Computed values

* gaseous YBr2, name: yttrium dibromide: ωB97M-V//ωB97X-D3(BJ) (remark: not checked against measurements) IE_v 6.62 eV, AIE 6.54 eV, EA_v 1.50 eV, adiabatic electron affinity E$_{ea}$ 1.70 eV, vertical detachment energy of the anion 1.77 eV